Computed values

C6H8AgIN2 (No. 2), holes / r2SCAN + spin-orbit coupling / Seebeck coefficient at 600 K (doping 1e+18 per cm³) 657 μV/K / Seebeck coefficient at 600 K (doping 1e+19 per cm³) 459 μV/K / Seebeck coefficient at 600 K (doping 1e+20 per cm³) 258 μV/K / Seebeck coefficient at 600 K (doping 1e+21 per cm³) 37 μV/K
CrN2 (chromium dinitride) (No. 187), holes / r2SCAN + spin-orbit coupling (remark: The undoped crystal's own electrons and holes change the coefficient by 10 μV/K or more up to 10¹⁸ per cm³ at 600 K and up to 10¹⁹ at 900 K, and the second set's often at heavier doping and lower temperature too. Those values hang on the gap, and on giving electrons and holes the same relaxation time. r2SCAN usually makes a gap too narrow. HSE06 gives these bands a gap of 0.47 eV) / Seebeck coefficient at 600 K (doping 1e+18 per cm³) 446 μV/K / Seebeck coefficient at 600 K (doping 1e+19 per cm³) 382 μV/K / Seebeck coefficient at 600 K (doping 1e+20 per cm³) 202 μV/K / Seebeck coefficient at 600 K (doping 1e+21 per cm³) 78 μV/K
Sr(OH)2 (Pnma), electrons / HSE06 + spin-orbit coupling / Seebeck coefficient at 600 K (doping 1e+18 per cm³) -485 μV/K / Seebeck coefficient at 600 K (doping 1e+19 per cm³) -290 μV/K / Seebeck coefficient at 600 K (doping 1e+20 per cm³) -118 μV/K
Cu2GaAlS4 (No. 82), conduction electrons / r2SCAN + spin-orbit coupling / Seebeck coefficient at 600 K (doping 1e+18 per cm³) -398 μV/K / Seebeck coefficient at 600 K (doping 1e+19 per cm³) -210 μV/K / Seebeck coefficient at 600 K (doping 1e+20 per cm³) -82 μV/K
Ba2Ca2BiSbS (No. 107), conduction electrons / HSE06 + spin-orbit coupling / Seebeck coefficient at 600 K (doping 1e+18 per cm³) -425 μV/K / Seebeck coefficient at 600 K (doping 1e+19 per cm³) -244 μV/K / Seebeck coefficient at 600 K (doping 1e+20 per cm³) -97 μV/K
Sr3Ga4O9 (No. 2), holes / HSE06 + spin-orbit coupling (remark: The holes are so heavy that they may hop rather than move in bands, which the calculation assumes) / Seebeck coefficient at 600 K (doping 1e+18 per cm³) 784 μV/K / Seebeck coefficient at 600 K (doping 1e+19 per cm³) 586 μV/K / Seebeck coefficient at 600 K (doping 1e+20 per cm³) 388 μV/K / Seebeck coefficient at 600 K (doping 1e+21 per cm³) 192 μV/K
C10H24BrN2NaO5 (No. 5), holes / r2SCAN + spin-orbit coupling (remark: The holes are so heavy that they may hop rather than move in bands, which the calculation assumes) / Seebeck coefficient at 600 K (doping 1e+18 per cm³) 797 μV/K / Seebeck coefficient at 600 K (doping 1e+19 per cm³) 598 μV/K / Seebeck coefficient at 600 K (doping 1e+20 per cm³) 399 μV/K / Seebeck coefficient at 600 K (doping 1e+21 per cm³) 196 μV/K
BeZnGe2As4 (No. 121), conduction electrons / HSE06 + spin-orbit coupling / Seebeck coefficient at 600 K (doping 1e+18 per cm³) -346 μV/K / Seebeck coefficient at 600 K (doping 1e+19 per cm³) -204 μV/K / Seebeck coefficient at 600 K (doping 1e+20 per cm³) -78 μV/K
Mg6ZrO8 (Fm-3m), holes / r2SCAN + spin-orbit coupling / Seebeck coefficient at 600 K (doping 1e+18 per cm³) 856 μV/K / Seebeck coefficient at 600 K (doping 1e+19 per cm³) 657 μV/K / Seebeck coefficient at 600 K (doping 1e+20 per cm³) 459 μV/K / Seebeck coefficient at 600 K (doping 1e+21 per cm³) 259 μV/K
CaGe(PO4)2 (No. 15), conduction electrons / r2SCAN + spin-orbit coupling / Seebeck coefficient at 600 K (doping 1e+18 per cm³) -558 μV/K / Seebeck coefficient at 600 K (doping 1e+19 per cm³) -362 μV/K / Seebeck coefficient at 600 K (doping 1e+20 per cm³) -186 μV/K / Seebeck coefficient at 600 K (doping 1e+21 per cm³) -96 μV/K
Cd4Al6MoO16 (I-43m), holes / r2SCAN + spin-orbit coupling (remark: The holes are so heavy that they may hop rather than move in bands, which the calculation assumes) / Seebeck coefficient at 600 K (doping 1e+18 per cm³) 832 μV/K / Seebeck coefficient at 600 K (doping 1e+19 per cm³) 634 μV/K / Seebeck coefficient at 600 K (doping 1e+20 per cm³) 436 μV/K / Seebeck coefficient at 600 K (doping 1e+21 per cm³) 238 μV/K
SrGa2Se4 (strontium selenogallate) (No. 66), holes / r2SCAN + spin-orbit coupling / Seebeck coefficient at 600 K (doping 1e+18 per cm³) 689 μV/K / Seebeck coefficient at 600 K (doping 1e+19 per cm³) 491 μV/K / Seebeck coefficient at 600 K (doping 1e+20 per cm³) 294 μV/K / Seebeck coefficient at 600 K (doping 1e+21 per cm³) 108 μV/K
rock-salt magnesium selenide (No. 225), conduction electrons / HSE06 + spin-orbit coupling / Seebeck coefficient at 600 K (doping 1e+18 per cm³) -522 μV/K / Seebeck coefficient at 600 K (doping 1e+19 per cm³) -325 μV/K / Seebeck coefficient at 600 K (doping 1e+20 per cm³) -145 μV/K
LiLa2NbO6 (No. 14), conduction electrons / r2SCAN + spin-orbit coupling / Seebeck coefficient at 600 K (doping 1e+18 per cm³) -740 μV/K / Seebeck coefficient at 600 K (doping 1e+19 per cm³) -542 μV/K / Seebeck coefficient at 600 K (doping 1e+20 per cm³) -346 μV/K / Seebeck coefficient at 600 K (doping 1e+21 per cm³) -165 μV/K
Zn2SnTe4 (P-42m), holes / r2SCAN + spin-orbit coupling (remark: The undoped crystal's own electrons and holes change the coefficient by 10 μV/K or more up to 10¹⁹ per cm³ at 300 K, up to 10²⁰ at 600 K and up to 10²⁰ at 900 K, and the second set's often at heavier doping and lower temperature too. Those values, of which some even have their sign reversed, hang on the gap, and on giving electrons and holes the same relaxation time. r2SCAN usually makes a gap too narrow. HSE06 gives these bands a gap of 0.19 eV) / Seebeck coefficient at 600 K (doping 1e+18 per cm³) -56 μV/K / Seebeck coefficient at 600 K (doping 1e+19 per cm³) -7 μV/K / Seebeck coefficient at 600 K (doping 1e+20 per cm³) 162 μV/K / Seebeck coefficient at 600 K (doping 1e+21 per cm³) 81 μV/K
pyrochlore lutetium titanate, holes / r2SCAN + spin-orbit coupling / Seebeck coefficient at 600 K (doping 1e+18 per cm³) 778 μV/K / Seebeck coefficient at 600 K (doping 1e+19 per cm³) 580 μV/K / Seebeck coefficient at 600 K (doping 1e+20 per cm³) 382 μV/K / Seebeck coefficient at 600 K (doping 1e+21 per cm³) 189 μV/K
Li4Ba3Sb4 (No. 71), conduction electrons / r2SCAN + spin-orbit coupling (remark: The undoped crystal's own electrons and holes change the coefficient by 10 μV/K or more up to 10²⁰ per cm³ at 300 K, up to 10²⁰ at 600 K and up to 10²⁰ at 900 K, and the second set's often at heavier doping and lower temperature too. Those values, of which some even have their sign reversed, hang on the overlap, and on giving electrons and holes the same relaxation time. r2SCAN can close a real gap. HSE06 gives these bands a gap of 0.02 eV) / Seebeck coefficient at 600 K (doping 1e+18 per cm³) 3 μV/K / Seebeck coefficient at 600 K (doping 1e+19 per cm³) 0 μV/K / Seebeck coefficient at 600 K (doping 1e+20 per cm³) -30 μV/K / Seebeck coefficient at 600 K (doping 1e+21 per cm³) -22 μV/K
Ca7NbSi2N9 (P21/m), holes / HSE06 + spin-orbit coupling / Seebeck coefficient at 600 K (doping 1e+18 per cm³) 698 μV/K / Seebeck coefficient at 600 K (doping 1e+19 per cm³) 500 μV/K / Seebeck coefficient at 600 K (doping 1e+20 per cm³) 304 μV/K / Seebeck coefficient at 600 K (doping 1e+21 per cm³) 124 μV/K
SrBiCuSe3 (No. 11), holes / r2SCAN + spin-orbit coupling (remark: The undoped crystal's own electrons and holes change the coefficient by 10 μV/K or more up to 10¹⁸ per cm³ at 300 K, up to 10¹⁹ at 600 K and up to 10²⁰ at 900 K, and the second set's often at heavier doping and lower temperature too. Those values, of which some even have their sign reversed, hang on the gap, and on giving electrons and holes the same relaxation time. r2SCAN usually makes a gap too narrow. HSE06 gives these bands a gap of 0.93 eV) / Seebeck coefficient at 600 K (doping 1e+18 per cm³) -124 μV/K / Seebeck coefficient at 600 K (doping 1e+19 per cm³) 118 μV/K / Seebeck coefficient at 600 K (doping 1e+20 per cm³) 256 μV/K / Seebeck coefficient at 600 K (doping 1e+21 per cm³) 47 μV/K
ordered BaTe0.5Se0.5 (No. 59), conduction electrons / r2SCAN + spin-orbit coupling / Seebeck coefficient at 600 K (doping 1e+18 per cm³) -584 μV/K / Seebeck coefficient at 600 K (doping 1e+19 per cm³) -386 μV/K / Seebeck coefficient at 600 K (doping 1e+20 per cm³) -198 μV/K / Seebeck coefficient at 600 K (doping 1e+21 per cm³) -61 μV/K
low-barium disilicate, conduction electrons / r2SCAN + spin-orbit coupling / Seebeck coefficient at 600 K (doping 1e+18 per cm³) -488 μV/K / Seebeck coefficient at 600 K (doping 1e+19 per cm³) -292 μV/K / Seebeck coefficient at 600 K (doping 1e+20 per cm³) -120 μV/K
calcite-type aluminum orthoborate, conduction electrons / r2SCAN + spin-orbit coupling / Seebeck coefficient at 600 K (doping 1e+18 per cm³) -643 μV/K / Seebeck coefficient at 600 K (doping 1e+19 per cm³) -445 μV/K / Seebeck coefficient at 600 K (doping 1e+20 per cm³) -252 μV/K / Seebeck coefficient at 600 K (doping 1e+21 per cm³) -91 μV/K
itsiite (Ba2CaSi4B2O14), holes / HSE06 + spin-orbit coupling (remark: The holes are so heavy that they may hop rather than move in bands, which the calculation assumes) / Seebeck coefficient at 600 K (doping 1e+18 per cm³) 857 μV/K / Seebeck coefficient at 600 K (doping 1e+19 per cm³) 659 μV/K / Seebeck coefficient at 600 K (doping 1e+20 per cm³) 461 μV/K / Seebeck coefficient at 600 K (doping 1e+21 per cm³) 262 μV/K
TlCl2 (I41/a), electrons / r2SCAN + spin-orbit coupling / Seebeck coefficient at 600 K (doping 1e+18 per cm³) -713 μV/K / Seebeck coefficient at 600 K (doping 1e+19 per cm³) -515 μV/K / Seebeck coefficient at 600 K (doping 1e+20 per cm³) -317 μV/K / Seebeck coefficient at 600 K (doping 1e+21 per cm³) -121 μV/K
alpha-KHF2 (I4/mcm), holes / r2SCAN + spin-orbit coupling (remark: The holes are so heavy that they may hop rather than move in bands, which the calculation assumes) / Seebeck coefficient at 600 K (doping 1e+18 per cm³) 911 μV/K / Seebeck coefficient at 600 K (doping 1e+19 per cm³) 713 μV/K / Seebeck coefficient at 600 K (doping 1e+20 per cm³) 515 μV/K / Seebeck coefficient at 600 K (doping 1e+21 per cm³) 317 μV/K
DyAl3(BO3)4 (R32), electrons / r2SCAN + spin-orbit coupling / Seebeck coefficient at 600 K (doping 1e+18 per cm³) -761 μV/K / Seebeck coefficient at 600 K (doping 1e+19 per cm³) -563 μV/K / Seebeck coefficient at 600 K (doping 1e+20 per cm³) -365 μV/K / Seebeck coefficient at 600 K (doping 1e+21 per cm³) -165 μV/K
SrPtSi (P213), holes / r2SCAN + spin-orbit coupling (remark: The undoped crystal's own electrons and holes change the coefficient by 10 μV/K or more up to 10²¹ per cm³ at 300 K, up to 10²¹ at 600 K and up to 10²¹ at 900 K, and the second set's often at heavier doping and lower temperature too. Those values hang on the overlap, and on giving electrons and holes the same relaxation time. HSE06 gives these bands no gap) / Seebeck coefficient at 600 K (doping 1e+18 per cm³) 14 μV/K / Seebeck coefficient at 600 K (doping 1e+19 per cm³) 14 μV/K / Seebeck coefficient at 600 K (doping 1e+20 per cm³) 14 μV/K / Seebeck coefficient at 600 K (doping 1e+21 per cm³) 15 μV/K
Ga2Ti2O7 (No. 14), holes / HSE06 + spin-orbit coupling / Seebeck coefficient at 600 K (doping 1e+18 per cm³) 696 μV/K / Seebeck coefficient at 600 K (doping 1e+19 per cm³) 498 μV/K / Seebeck coefficient at 600 K (doping 1e+20 per cm³) 303 μV/K / Seebeck coefficient at 600 K (doping 1e+21 per cm³) 130 μV/K
ScInSnF6 (P3m1), holes / HSE06 + spin-orbit coupling (remark: The holes are so heavy that they may hop rather than move in bands, which the calculation assumes) / Seebeck coefficient at 600 K (doping 1e+18 per cm³) 784 μV/K / Seebeck coefficient at 600 K (doping 1e+19 per cm³) 586 μV/K / Seebeck coefficient at 600 K (doping 1e+20 per cm³) 387 μV/K / Seebeck coefficient at 600 K (doping 1e+21 per cm³) 187 μV/K
Ca4SnS5 (I4), holes / r2SCAN + spin-orbit coupling / Seebeck coefficient at 600 K (doping 1e+18 per cm³) 656 μV/K / Seebeck coefficient at 600 K (doping 1e+19 per cm³) 457 μV/K / Seebeck coefficient at 600 K (doping 1e+20 per cm³) 257 μV/K / Seebeck coefficient at 600 K (doping 1e+21 per cm³) 46 μV/K
LaTiAsO2 (No. 63), holes / HSE06 + spin-orbit coupling / Seebeck coefficient at 600 K (doping 1e+18 per cm³) -12 μV/K / Seebeck coefficient at 600 K (doping 1e+19 per cm³) 63 μV/K / Seebeck coefficient at 600 K (doping 1e+20 per cm³) 78 μV/K
β-bismuth tetratitanate, conduction electrons / r2SCAN + spin-orbit coupling / Seebeck coefficient at 600 K (doping 1e+18 per cm³) -706 μV/K / Seebeck coefficient at 600 K (doping 1e+19 per cm³) -508 μV/K / Seebeck coefficient at 600 K (doping 1e+20 per cm³) -312 μV/K / Seebeck coefficient at 600 K (doping 1e+21 per cm³) -130 μV/K